When Cl_Se (6-fold site) in barium copper selenide BaCu4Se3 (Cmcm) (1/12 substitution) is calculated with HSE06 (remark: doubtful: it includes the strain energy of another functional's geometry), the substitution energy is 0.69 eV. We ran HSEsol on a Pb3Sn2SSe4(100) slab (I4/mmm) (film 4.2 angstroms in thickness) and found that its theoretical band gap is 1.89 eV. When Te_Br in cesium thallium bromide CsTlBr2 (R-3m) (1/14 substitution) is calculated with SevenNet-l3i5 (machine-learned potential), the substitution energy is 2.08 eV. We ran WC on intermetallic Ni9Hf4Ti5 (P31m) (remark: doubtful: it includes the strain energy of another functional's geometry) and found that its energy of mixing from NiTi and NiHf in the P31m structure is -3.731 meV/atom. When v_Sc[0] in intermetallic ScAg2Zn (P4mm) (32-atom simulation cell) is calculated with PBEsol, the density of states within about 0.4 eV of the Fermi level is 0.574 states/eV per atom. We ran r2SCAN+SOC on TaNb3AsP3 (Cm) and found that its density of states within about 0.4 eV of the Fermi level is 0.211 states/eV per atom. We ran PBEsol+DMFT on intermetallic V2Fe5Pt (C222) and found that its largest lasting moment of a d shell in the paramagnet is 1.000 μB, its largest instantaneous moment of a d shell is 2.049 μB and its mass enhancement of the quasiparticles is 2.053. We ran PET-OMat-S (machine-learned potential) on Ga2Al3 (R-3m) and found that its energy of formation is 0.03 eV per atom. When Sn substituting for Ga (14-fold site) in CrCo4Ga3 (P4/mmm) (8.33% Sn) is calculated with r2SCAN (remark: doubtful: the cells may be in different spin or electronic states, so their differences needn't come from the stated change), the density of states within about 0.4 eV of the Fermi level is 0.495 states/eV per atom, the spin polarisation near the Fermi level is 35.89 %, the net spin moment of the cell is 17.35 μB and the largest spin moment on one atom is 1.925 μB. When scheelite-type BaMoO4 is calculated with r2SCAN+rVV10, the theoretical widest gap near the Fermi level is 4.632 eV and the theoretical gap between filled and empty levels is 4.632 eV. In experiments on it, the optical gap is 4.47 eV (scheelite, powder, ball-milled 30 min at 850 rpm, crystallite size 27 nm, UV-Vis absorption). We ran r2SCAN+SOC on intermetallic Ba8RhPtAg2 (P2/m) and found that its density of states within about 0.4 eV of the Fermi level is 0.624 states/eV per atom. We ran HSE06 on a (10-11) film of intermetallic Ti3In2 (approximately 8 Å thick, {411} in cubic notation, with thallium replacing the outermost indium) and found that its net moment is 0.72 μB per atom. We ran r2SCAN on Cr4BC (I422) and found that its volume is 9.0 Å³ per atom. We ran HSE06 on v_As[0] in Ga4NPAs2 (Amm2) (32-atom simulation cell) and found that its theoretical gap between filled and empty levels is 0.000 eV. We ran r2SCAN on the (11-20) surface of LiBaInCl6 (P312) (9.9 Å film) and found that its surface energy is 0.28 J/m². When As_B[0] (site 2 of 4) in Ga2B4As3Sb3 (P3m1) (36-atom simulation cell) is calculated with PBEsol+D3(BJ) (remark: doubtful), the net spin moment of the cell is 0.003 μB.